First-principles data

## Ag diffusion along the coincidence interface of Cu(111) with C-terminated 3C-SiC(-1-1-1), matched at 13:9 surface cells, rotated by 13.9°, SiC strained by -1.4% and -1.4%
RPBE results
remark: the same calculation in r2SCAN missed its lab check; an idealized interface
energy of substitutional Ag relative to the lowest-energy Ag configuration there: 0.00 eV
energy of the Ag_Cu–v_Cu pair above the most favourable Ag configuration there: 0.33 eV